crystal  system  theory  remark  result
HF-mediated Si–O bond scission in aqueous Si(OH)3-OHf(OH)3 (a molecular model of hafnium silicate)  microsolvated by 3 extra waters, 1 mol/L etchant, associative route  ωB97M-V/C-PCM//B3LYP-D4  this method missed its lab check; includes the metal's uptake of water; the metal may hold too few waters; forms with a further bridge, which can be much lower, were left out  G_rel of the reactant complex (RC) at 25 °C, with the infinitely separated reactants set to zero -75.2 kJ/mol; activation free energy from the separated reactants to the first transition state (Si–F bond formation) at 25 °C -40.0 kJ/mol; relative Gibbs energy of intermediate 1 (adduct, 25 °C, separated reactants = 0) -47.2 kJ/mol; Gibbs free energy of TS2 (2 H transfers) relative to the separated reactants at 25 °C -19.7 kJ/mol; second-intermediate free energy referenced to the free reactants (adduct, 25 °C) -63.7 kJ/mol; Gibbs energy ΔG of the Si–O bond-breaking transition state TS3 at 25 °C referenced to infinitely separated reactants -33.8 kJ/mol
the aqueous cleavage of the Si-H bond of Si(OH)3-H by OH⁻  3 further explicit waters, etchant at 1 mol/L, associative path  LC-ωPBE-D3(BJ)/SMD//B3LYP-D4  this method missed its lab check  G_rel of the reactant complex (RC) at 25 °C, with the infinitely separated reactants set to zero -1.1 kJ/mol; activation free energy from the separated reactants to the first transition state (Si–O bond formation) at 25 °C 45.7 kJ/mol; relative Gibbs energy of intermediate 1 (adduct, 25 °C, separated reactants = 0) 18.2 kJ/mol; ΔG(isolated reactants → transition state 2) for cleavage of the Si–H bond at 25 °C 50.9 kJ/mol; G_rel of intermediate 2 after bond scission and attachment of a new group to the center (25 °C, reference: separated reactants) 11.4 kJ/mol; ΔG(separated reactants → H-transfer TS3) at 25 °C 14.3 kJ/mol
Si-N bond scission by aqueous H3PO4 in Si(OH)3-NH2 (a model cluster for Si3N4)  1 further explicit water, etchant at 1 mol/L, associative path  DLPNO-CCSD(T)/CBS//B3LYP-D4 plus ωB97M-V/SMD solvation  this method missed its lab check  G_rel of the reactant complex (RC) at 25 °C, with the infinitely separated reactants set to zero -13.2 kJ/mol; activation free energy from the separated reactants to the first transition state (Si–O bond formation) at 25 °C -2.1 kJ/mol; G(adduct intermediate) − G(separated reactants) at 25 °C -40.8 kJ/mol; G(TS2) − G(separated reactants) for Si–N bond breaking with H transfer at 25 °C -14.3 kJ/mol; Gibbs free energy change from the separated reactants to the product complex at 25 °C -77.3 kJ/mol
aqueous cleavage of the Si-O bond of Si(OH)2-O in the ring Si(OH)2O(Si(OH)2O) (a cluster model of strained SiO2) by OH⁻  microsolvated by 3 extra waters, 1 mol/L etchant, associative route  r2SCAN-D4/SMD//B3LYP-D4  this method missed its lab check  G_rel of the reactant complex (RC) at 25 °C, with the infinitely separated reactants set to zero -42.9 kJ/mol; ΔG_TS1 vs. isolated reactants (Si–O bond making plus 2 H transfers, T = 25 °C) -7.1 kJ/mol; G(adduct intermediate) − G(separated reactants) at 25 °C -64.0 kJ/mol; ΔG(isolated reactants → transition state 2) for cleavage of the Si–O bond at 25 °C -61.5 kJ/mol; Gibbs free energy change from the separated reactants to the product complex at 25 °C -119.6 kJ/mol